Simulation summary

- surface-bound CH₃I on aluminum-terminated NiAl(100): detailed balance with unit sticking on RPBE//rev-vdW-DF2 (remark: the same calculation in rev-vdW-DF2 missed its lab check on binding energies) log10 of the desorption rate constant in s⁻¹ (200 °C) 13.1, log10 of the desorption rate constant in s⁻¹ (300 °C) 13.3, log10 of the desorption rate constant in s⁻¹ (400 °C) 13.4